According to DFT-PBEsol, HfZrRuCo (F$\bar{4}$3m, cubic) has an elastic Debye temperature of 325.0 K.
According to PET-OMAD-S (machine-learned potential), Zr8Ga4BC3 (R-3m) has an elastic Debye temperature of 428.6 K.
At the DFT-PBEsol level, NaAcPb2S4 (I4/mmm) shows an elastic Debye temperature of 233.7 K.
According to DFT-PBEsol, La$_{2}$AsTe (P4/mmm, tetragonal) has an elastic Debye temperature of 249.4 K.
According to DFT-PBEsol, LaYAl$_{2}$ (P4/mmm, tetragonal) has an elastic Debye temperature of 308.6 K.
According to DFT-r2SCAN, Li$_{3}$TaNb$_{2}$Co$_{3}$Al$_{3}$ (Imm2, orthorhombic) has an elastic Debye temperature of 548.9 K.
At the DFT-r2SCAN level, Ti$_{4}$Ni$_{2}$Al$_{5}$ (P2/m, monoclinic) shows an elastic Debye temperature of 561.0 K.
According to DFT-PBEsol, RuPtO4 (P21/c) has an elastic Debye temperature of 466.7 K.
At the MACE-MPA-0 (machine-learned potential) level, ZrTeSe (Cm, monoclinic) shows an elastic Debye temperature of 217.6 K.
At the PET-OMAD-S (machine-learned potential) level, Ga3BP4 (Pmm2) shows an elastic Debye temperature of 475.1 K.
According to PET-OMAD-S (machine-learned potential), ScAgTiSe4 (Imma, no. 74) has an elastic Debye temperature of 229.6 K.
At the DFT-r2SCAN level, CuNi$_{3}$Sn$_{2}$Sb (Cm, monoclinic) shows an elastic Debye temperature of 306.4 K.
At the DFT-PBEsol level, Zr$_{8}$N$_{3}$O$_{2}$ (C2/m, monoclinic) shows an elastic Debye temperature of 528.8 K.
At the DFT-PBEsol level, Pu$_{2}$TaRh$_{9}$ (P$\bar{3}$m1, trigonal) shows an elastic Debye temperature of 350.9 K.
According to DFT-r2SCAN, RuCo$_{2}$Rh$_{3}$Al$_{6}$ (Pmm2, orthorhombic) has an elastic Debye temperature of 587.5 K.
According to PET-OMat-S (machine-learned potential), Pd2CdIn5 (Amm2) has an elastic Debye temperature of 155.7 K.
According to DFT-r2SCAN, MgPbSSe (P2/m) has an elastic Debye temperature of 273.2 K.
At the DFT-r2SCAN level, TiWGe$_{2}$Si$_{2}$ (F222, orthorhombic) shows an elastic Debye temperature of 490.0 K.
At the DFT-PBEsol level, Ag2ZnF5 (Cmcm) shows an elastic Debye temperature of 198.0 K.
According to DFT-PBEsol, MgPt$_{2}$In (I4/mmm, tetragonal) has an elastic Debye temperature of 283.0 K.
According to DFT-r2SCAN, LaCo2Ga5 (Immm) has an elastic Debye temperature of 335.3 K.
According to DFT-PBEsol, Hf$_{2}$MoRu (P4/mmm, tetragonal) has an elastic Debye temperature of 321.9 K.
According to DFT-r2SCAN, BeZnCuGaSe4 (I-4) has an elastic Debye temperature of 318.1 K.
At the DFT (LDA) level, NaAgGa$_{2}$Se$_{4}$ (I$\bar{4}$, tetragonal) shows an elastic Debye temperature of 170.2 K.